{"formula": "MoV3", "sg": "#63", "case": "(010) face, 12.6 Å thin film", "xc": "PBEsol", "specific surface energy [J/m²]": 2.84}
{"formula": "ZnBeTe2", "sg": "#33", "case": "(010) face, 8.2 Å thin film", "xc": "PBEsol", "specific surface energy [J/m²]": 0.37}
{"formula": "Ag2Ba4O", "sg": "#11", "case": "(100) face, 14.6 Å thin film", "xc": "PBEsol", "specific surface energy [J/m²]": 0.55}
{"formula": "Hg2CdS3", "sg": "#44", "case": "(100) face, 10.4 Å thin film", "xc": "PBEsol", "specific surface energy [J/m²]": 0.31}
{"formula": "CdHgS2", "sg": "R-3m", "case": "(10-10) surface, 7.1 Å film", "xc": "r2SCAN", "specific surface energy [J/m²]": 0.24}
{"formula": "NiNbSi", "sg": "#129", "case": "(100) face, 3.5 Å thin film", "xc": "r2SCAN+rVV10", "specific surface energy [J/m²]": 2.94}
{"formula": "MoW8Nb2", "sg": "#12", "case": "(001) face, 13.7 Å thin film", "xc": "PBEsol", "specific surface energy [J/m²]": 3.83}
{"formula": "Si2C", "sg": "#119", "case": "(100) face, 9.7 Å thin film", "xc": "WC", "remark": "doubtful: it includes the strain energy of another functional's geometry", "specific surface energy [J/m²]": 1.43}
{"formula": "Ag5Au6Ge", "sg": "#71", "case": "(001) face, 18.3 Å thin film", "xc": "SG4", "remark": "doubtful: it includes the strain energy of another functional's geometry", "specific surface energy [J/m²]": 1.17}
{"formula": "ZrNb3CN3", "sg": "P3m1", "case": "(11-20) surface, 7.6 Å film", "xc": "HSE06", "remark": "doubtful: it includes the strain energy of another functional's geometry", "specific surface energy [J/m²]": 2.83}
{"formula": "Pd2Te2SeS", "sg": "#4", "case": "(100) face, 6.1 Å thin film", "xc": "LDA", "remark": "doubtful: it includes the strain energy of another functional's geometry", "specific surface energy [J/m²]": 0.40}
{"formula": "NiPt8", "sg": "#139", "case": "(100) face, 16.5 Å thin film", "xc": "r2SCAN", "remark": "doubtful", "specific surface energy [J/m²]": 2.14}
{"formula": "Zn2Hg2S3Te", "sg": "#156", "case": "(11-20) face, 8.1 Å thin film", "xc": "r2SCAN+D4", "remark": "doubtful: it includes the strain energy of another functional's geometry", "specific surface energy [J/m²]": 0.20}
{"formula": "OsScCa2O6", "sg": "#14", "case": "(010) face, 11.2 Å thin film", "xc": "HISS", "remark": "not the ground state; doubtful: it includes the strain energy of another functional's geometry", "specific surface energy [J/m²]": 1.66}
{"formula": "TbBa2SbO6", "sg": "#225", "case": "(110) face, 8.9 Å thin film", "xc": "PBEsol", "specific surface energy [J/m²]": 1.41}
{"formula": "V2Mo", "sg": "I4/mmm", "case": "(110) surface, 12.8 Å film", "xc": "WC", "remark": "doubtful: it includes the strain energy of another functional's geometry", "specific surface energy [J/m²]": 2.77}
{"formula": "Al2InP2Sb", "sg": "#156", "case": "(11-20) face, 4.1 Å thin film", "xc": "LDA", "remark": "doubtful: it includes the strain energy of another functional's geometry", "specific surface energy [J/m²]": 0.55}
{"formula": "CN", "sg": "#58", "case": "(010) face, 15.8 Å thin film", "xc": "BLYP+D3(BJ)", "remark": "doubtful: it includes the strain energy of another functional's geometry", "specific surface energy [J/m²]": 2.35}
{"formula": "BaGa2Ge2", "sg": "I4/mmm", "case": "(100) surface, 8.9 Å film", "xc": "r2SCAN", "specific surface energy [J/m²]": 0.51}
{"formula": "RhLa2As2", "sg": "#194", "case": "(11-20) face, 4.2 Å thin film", "xc": "r2SCAN+rVV10", "specific surface energy [J/m²]": 1.20}
{"formula": "CsIF6", "sg": "R-3", "case": "(11-20) surface, 16.2 Å film", "xc": "AM05", "remark": "doubtful: it includes the strain energy of another functional's geometry", "specific surface energy [J/m²]": 0.30}
{"formula": "Pd2Mg", "sg": "#62", "case": "(100) face, 10.9 Å thin film", "xc": "r2SCAN", "specific surface energy [J/m²]": 1.52}
{"formula": "ScSbO4", "sg": "#14", "case": "(001) face, 7.9 Å thin film", "xc": "SCAN+rVV10", "remark": "doubtful: it includes the strain energy of another functional's geometry", "specific surface energy [J/m²]": 1.76}
{"formula": "CuIrHfSc", "sg": "#216", "case": "(110) face, 6.8 Å thin film", "xc": "r2SCAN+D3(BJ)", "specific surface energy [J/m²]": 1.95}